Simulation summary

Na2HfS3 (C2/m), ion: Na, by: vacancy, directions: 1; a search for hops corrected in HSE06 (with a learned potential, which alone relaxed some or all structures); HSE06 migration energy for vacancy-mediated Na diffusion along the most favorable pathway: 0.75 eV